Pd3CuS in Cc by r²SCAN -> net magnetic moment μ 0.00 Bohr magnetons per atom
W-Rh compound WRh2 in Immm by r²SCAN -> net magnetic moment μ 0.00 Bohr magnetons per atom
LiMgZrAl in F-43m by r²SCAN -> net magnetic moment μ 0.00 Bohr magnetons per atom
yttrium scandium antimonide (YScSb2) in R-3m by r²SCAN+rVV10 -> net magnetic moment μ 0.00 Bohr magnetons per atom
TlSbO3 in R3m by HSEsol -> net magnetic moment μ 0.00 Bohr magnetons per atom
barium platinum telluride (Ba6Pt5Te11) in C2/m by r²SCAN -> net magnetic moment μ 0.00 Bohr magnetons per atom
Sc-Pt-In compound ScPtIn in P-62m by r²SCAN -> net magnetic moment μ 0.00 Bohr magnetons per atom
lutetium tungsten oxide (Lu6WO12) in R-3 by r²SCAN -> net magnetic moment μ 0.00 Bohr magnetons per atom
MgTi36CdSi16N18 in P-6m2 by r²SCAN -> net magnetic moment μ 0.00 Bohr magnetons per atom
lithium beryllium zinc antimonide (Li4Be3ZnSb4) in I-42m by r²SCAN -> net magnetic moment μ 0.00 Bohr magnetons per atom
Zr7C3O6 in P-31m by r²SCAN -> net magnetic moment μ 0.00 Bohr magnetons per atom
Cs2Mg2PtTiSb2O12 in P-1 by r²SCAN -> net magnetic moment μ 0.00 Bohr magnetons per atom
Ti-Co-Ni compound Ti2Co3Ni3 in Pmmm by r²SCAN -> net magnetic moment μ 0.33 Bohr magnetons per atom
tantalum cobalt antimonide (Ta4Co5Sb5) in I-4 by r²SCAN -> net magnetic moment μ 0.00 Bohr magnetons per atom
SrAu2SnSe4 in C2221 by r²SCAN -> net magnetic moment μ 0.00 Bohr magnetons per atom
sodium tungsten sulfide (NaWS4) in P2 by r²SCAN+rVV10 -> net magnetic moment μ 0.00 Bohr magnetons per atom
Sr2TeSe in R-3m by r²SCAN+rVV10 -> net magnetic moment μ 0.00 Bohr magnetons per atom
vanadium tungsten oxide (V3WO8) in Cmmm by r²SCAN (remark: the magnetic order is undecided) -> net magnetic moment μ 0.00 Bohr magnetons per atom
Ca-Tc-Ir compound Ca12TcIr11 in P-31m by r²SCAN (remark: the magnetic order is undecided) -> net magnetic moment μ 0.00 Bohr magnetons per atom
RbAcSiO4 in Pnma by r²SCAN -> net magnetic moment μ 0.00 Bohr magnetons per atom
titanium tantalum nitride (Ti29TaN31) in P3m1 by r²SCAN (remark: the magnetic order is undecided) -> net magnetic moment μ 0.00 Bohr magnetons per atom
manganese iron osmium nitride (Mn3Fe3OsN7) in R3 by r²SCAN (remark: the magnetic order is undecided) -> net magnetic moment μ 0.09 Bohr magnetons per atom
InNHF in Pmn21 by HSE06+D3 -> net magnetic moment μ 0.00 Bohr magnetons per atom
Pb(SO4)F2 in P2_1/c by r²SCAN+rVV10 -> net magnetic moment μ 0.00 Bohr magnetons per atom